{"compound": "MgAg12Sn3", "space_group": "#123", "method": "revTPSS", "mean density of states in a window of roughly ±0.4 eV centred on EF [states/eV per atom]": 0.310}
{"compound": "Ti4CO5", "space_group": "#2", "method": "PBEsol", "mean density of states in a window of roughly ±0.4 eV centred on EF [states/eV per atom]": 0.381}
{"compound": "La2Ir4GeAs3", "space_group": "#115", "system": "As_i (q = 0), 30 atoms per supercell", "method": "OFR2", "mean density of states in a window of roughly ±0.4 eV centred on EF [states/eV per atom]": 0.518}
{"compound": "Sc3P2Bi", "space_group": "#194", "system": "Hf_Sc (3-fold site), 1 in every 18 substituted", "method": "r2SCAN", "mean density of states in a window of roughly ±0.4 eV centred on EF [states/eV per atom]": 0.367}
{"compound": "Ca2Pt4NiGe3", "space_group": "#115", "system": "Ge_Pt (q = 0) (site 3 of 3), 30 atoms per supercell", "method": "LDA", "mean density of states in a window of roughly ±0.4 eV centred on EF [states/eV per atom]": 0.589}
{"compound": "Rh3Al4", "space_group": "C2/m", "method": "PBEsol", "mean density of states in a window of roughly ±0.4 eV centred on EF [states/eV per atom]": 0.430}
{"compound": "Ti8Sn", "space_group": "#139", "system": "Sn_Ti (q = 0) (next to 1 Sn and 11 Ti), 27 atoms per supercell", "method": "HSE06", "mean density of states in a window of roughly ±0.4 eV centred on EF [states/eV per atom]": 0.763}
{"compound": "CaAg4Al6", "space_group": "#187", "system": "Cd_Ag (9-fold site), 1 in every 12 substituted", "method": "HSE03", "mean density of states in a window of roughly ±0.4 eV centred on EF [states/eV per atom]": 0.266}
{"compound": "full-Heusler MnCo2Sn", "system": "substitutional vanadium on the Co site, 1 in every 16 substituted", "method": "r2SCAN", "remark": "doubtful", "mean density of states in a window of roughly ±0.4 eV centred on EF [states/eV per atom]": 0.547, "DOS spin polarization near EF [%]": -6.34, "net magnetic moment of the simulation cell (spin only) [μB]": 37.88, "highest spin magnetic moment among all atomic sites [μB]": 3.510}
{"compound": "Ta4CoIr3Ge4", "space_group": "R3m", "method": "HSE06", "remark": "doubtful: the average over energy may be far from the value at the Fermi level itself, and can even change the other way", "mean density of states in a window of roughly ±0.4 eV centred on EF [states/eV per atom]": 0.308}
{"compound": "Au14ZnIn", "space_group": "#123", "system": "In_i (q = 0), 32 atoms per supercell", "method": "r2SCAN", "mean density of states in a window of roughly ±0.4 eV centred on EF [states/eV per atom]": 0.276}
{"compound": "Pd2AgTe4", "space_group": "#141", "system": "Cl_Te, 1 in every 16 substituted", "method": "HSE06", "mean density of states in a window of roughly ±0.4 eV centred on EF [states/eV per atom]": 0.404}
{"compound": "L1₁-ordered PtCu", "system": "Mo_Pt, 1 in every 16 substituted", "method": "HSE06", "mean density of states in a window of roughly ±0.4 eV centred on EF [states/eV per atom]": 0.375}
{"compound": "Ca2MgCu3As4", "space_group": "P-4m2", "system": "Au substituting for Cu (4-fold site), 1 in 12", "method": "r2SCAN+rVV10", "mean density of states in a window of roughly ±0.4 eV centred on EF [states/eV per atom]": 0.131}
{"compound": "Fe3Al4", "space_group": "#12", "method": "rMS-RPBEl", "mean density of states in a window of roughly ±0.4 eV centred on EF [states/eV per atom]": 0.454, "DOS spin polarization near EF [%]": -24.06, "highest spin magnetic moment among all atomic sites [μB]": 2.104}
{"compound": "Ta2V3Rh", "space_group": "#194", "system": "Ti_Ta, 1 in every 12 substituted", "method": "LDA", "mean density of states in a window of roughly ±0.4 eV centred on EF [states/eV per atom]": 0.987}